crystal	space group	case	observed	functional	remark	surface formation energy [J m-2]
MgIn₂N₂	R-3m	(11-20) face, slab thickness = 10.0 Å	-	DFT-PBEsol	doubtful: it includes the strain energy of another functional's geometry	1.37
dhcp aluminium	-	(10-10) face, slab thickness = 9.9 Å	Al (Fm-3m): mean surface energy = 1.14 J/m² (in ultra high vacuum or helium)	PET-OMAD-S (machine-learned potential)	-	0.97
Sc₄InN₅	C2/m	(100) face, slab thickness = 13.8 Å	-	DFT-PBE	doubtful: it includes the strain energy of another functional's geometry	3.12
strontianite (SrCO3)	Pnma	(001) surface, 12.7 Å film	-	PBE+D3	-	0.76
MgCdF₄	Cmmm	(100) face, slab thickness = 10.4 Å	-	DFT (LDA)	doubtful: it includes the strain energy of another functional's geometry	0.87
RuPdZnPb	P4mm	(110) face, slab thickness = 9.1 Å	-	MACE-MPA-0 (machine-learned potential)	-	0.72
LiZn	Pm-3m	(110) face, slab thickness = 12.9 Å	-	PET-OMat-S (machine-learned potential)	-	0.58
Mo₃InSe₃	P6₃/m	(10-10) face, slab thickness = 15.2 Å	-	PW91	doubtful: it includes the strain energy of another functional's geometry	0.01
Ti₃MoN₂	Imm2	(100) face, slab thickness = 8.2 Å	-	DFT (LDA)	-	2.30
Co₂HfSi₂	I4/mmm	(100) face, slab thickness = 7.5 Å	-	PET-MAD-S 1.6 (machine-learned potential)	-	2.86
ZrTiO₄ (zirconium titanate)	Pmn2₁	(100) face, slab thickness = 5.8 Å	-	DFT-PBEsol	-	0.38
Cd3SSeTe	Imm2	(010) surface, 8.8 Å film	-	PBE+D3	doubtful: it includes the strain energy of another functional's geometry	0.43
ZrTaC₂	R-3m	(10-10) face, slab thickness = 4.6 Å	-	DFT-PBE	doubtful: it includes the strain energy of another functional's geometry	3.83
Fe (elemental iron)	Fm-3m	(001) face, slab thickness = 15.3 Å	Fe (phase not stated): mean surface energy = 2 J/m² (at elevated temperature)	MEAM (force field)	-	2.35
InAlPSb	R3m	(11-20) surface, 8.4 Å film	-	PET-OMAD-S (machine-learned potential)	-	0.42
Cd (elemental cadmium)	I4/mmm	(001) face, slab thickness = 13.0 Å	Cd (phase not stated): mean surface energy = 0.675 J/m² (563 to 573 K)	DFT-PBEsol	-	0.91
Rb₂PdC₂	P-3m1	(11-20) face, slab thickness = 10.9 Å	-	DFT-r2SCAN	doubtful: it includes the strain energy of another functional's geometry	0.33
NaSb	P2₁/c	(001) face, slab thickness = 11.0 Å	-	DFT (LDA)	doubtful: it includes the strain energy of another functional's geometry	0.30
TaWGe₂Si₂	C2/m	(100) face, slab thickness = 4.1 Å	-	DFT-PBE	-	1.58
AuSn₂Sb₂	Aea2	(100) face, slab thickness = 6.6 Å	-	PET-OMat-S (machine-learned potential)	-	0.22
hexagonal Na3Bi	P63/mmc	(0001) surface, 19.3 Å film	-	PET-OMAD-S (machine-learned potential)	-	0.25
Sc2GaN3	P-3m1	(10-10) surface, 10.8 Å film	-	SevenNet-0 (machine-learned potential)	-	2.30
CaI₂ (calcium diiodide)	Pnnm	(001) face, slab thickness = 9.1 Å	-	DFT-PBEsol	-	0.27
Sc3GaN4	I4/mmm	(100) surface, 4.5 Å film	-	PET-OMat-S (machine-learned potential)	-	0.92